Calculated properties

* (110) AsSbSc2 surface in P4/mmm, No. 123, film thickness 11.2 Å: HSE06 (remark: doubtful) electron affinity 4.22 eV